SiH3CH3* ⟶ SiH2CH3* + H* on a 15.8 nm⁻² Si-precovered, Si-terminated PtSi(011) surface (b < a < c), slab area 1.58 × 10⁻¹⁴ cm² per cell by harmonic transition-state theory on RPBE//rev-vdW-DF2 (remark: the surface itself rearranges; the search may have missed a lower arrangement of the layer) -> log10 of the reaction probability per collision from the gas (300 °C) -12.0
dissociation of adsorbed NbF5 into NbF4* and F* on Si-terminated NbSi2(10-12) bearing 3.3 N(CH3)2 per nm², slab area 1.53 × 10⁻¹⁴ cm² per cell by harmonic transition-state theory on optB88-vdW//rev-vdW-DF2 (remark: the same calculation in rev-vdW-DF2 missed its lab check on clean surfaces' barriers; the surface itself rearranges; the search may have missed a lower arrangement of the layer; may be too fast, as any rise to the separated fragments isn't counted) -> log10 of the reaction probability per collision from the gas (300 °C, if the layer doesn't block it) 0.0
reaction Ru(chd)(CO)3* → Ru(chd)(CO)2* + CO* on Al-terminated RuAl(100) precovered with 22.3 Ru per nm², 1.61 nm² cell, chd: 1,3-cyclohexadiene by harmonic transition-state theory on rev-vdW-DF2 (remark: this method missed its lab check on clean surfaces' barriers; the barrier may be too high, as the path starts above the reactants' lowest state; the search may have missed a lower arrangement of the layer; may be too fast, as any rise to the separated fragments isn't counted) -> log10 of the reaction probability per collision from the gas (300 °C) 0.0
splitting of surface-bound Si3H8 into adsorbed SiH3SiHSiH3 and one hydrogen adatom on the silicon-terminated (10-12) face of TaSi2 precovered with 7.9 bromine atoms per square nanometer, slab area 1.53 × 10⁻¹⁴ cm² per cell by harmonic transition-state theory on optB88-vdW//rev-vdW-DF2 (remark: the same calculation in rev-vdW-DF2 missed its lab check on clean surfaces' barriers; the layer has a lower arrangement that the search missed; the surface itself rearranges; the layer rearranges into a higher form than its reference, and a lower one may exist; may include a further rebuilding of the surface; only an estimate, as no saddle converged) -> log10 of the reaction probability per collision from the gas (300 °C, if the layer doesn't block it) -17.0
Al(CH3)3* → Al(CH3)2* + CH3* step on a mixed Al/Ir-terminated IrAl(110) slab carrying 7.8 co-adsorbed Cl per nm², slab area 1.02 × 10⁻¹⁴ cm² per cell by harmonic transition-state theory on RPBE//rev-vdW-DF2 (remark: the layer rearranges into a higher form than its reference, and a lower one may exist; any barrier to entering the layer is left out; only an estimate, as no saddle converged) -> log10 of the reaction probability per collision from the gas (300 °C, if the layer doesn't block it) -11.9
reaction Rh(CH2CHCHCH2)(Cp)* → Rh(Cp)* + CH2CHCHCH2* on Rh(211) precovered with 7.9 O per nm², slab area 1.78 × 10⁻¹⁴ cm² per cell by harmonic transition-state theory on RPBE//rev-vdW-DF2 (remark: the surface itself rearranges; the layer rearranges into a higher form than its reference, and a lower one may exist; only an estimate, as no saddle converged; may be too fast, as any rise to the separated fragments isn't counted) -> log10 of the reaction probability per collision from the gas (300 °C, if the layer doesn't block it) -14.6
N(CH3)2 ligand loss, Al(N(CH3)2)2(C5H5)(ads) → Al(N(CH3)2)(C5H5)(ads) + N(CH3)2(ads), on the Al-terminated NiAl(100) surface by harmonic transition-state theory on rev-vdW-DF2 (remark: this method missed its lab check on barriers) -> log10 of the reaction probability per collision from the gas (300 °C) 0.0
dissociation of adsorbed NH3 into adsorbed NH2 and H on I-precovered Mo(110) (6.2 I atoms per nm²), slab area 1.12 × 10⁻¹⁴ cm² per cell by harmonic transition-state theory on r²SCAN+rVV10//rev-vdW-DF2 (remark: the same calculation in rev-vdW-DF2 missed its lab check on clean surfaces' barriers; any barrier to entering the layer is left out) -> log10 of the reaction probability per collision from the gas (300 °C, if the layer doesn't block it) -3.4